First-principles data

- the reaction Al(CH3)I* → Al(CH3)* + I* on Cu(111): rev-vdW-DF2 Al-I bond length in the transition state (breaking bond) 3.35 Å, ν‡ (magnitude of the imaginary frequency, fixed slab) 45 cm-1, net QTAIM charge on the adsorbate in the transition state 0.65 e, zero-point vibrational energy correction to the forward reaction barrier 0.00 eV
- the reaction AlCpI2* → AlCpI* + I* on Al/Cu-terminated η2-CuAl(001) (axes b < c < a): rev-vdW-DF2 (remark: the barrier may be too low, as DFT didn't follow the whole path) Al-I bond length in the transition state (breaking bond) 3.07 Å, ν‡ (magnitude of the imaginary frequency, fixed slab) 46 cm-1, net QTAIM charge on the adsorbate in the transition state -0.64 e, zero-point vibrational energy correction to the forward reaction barrier 0.02 eV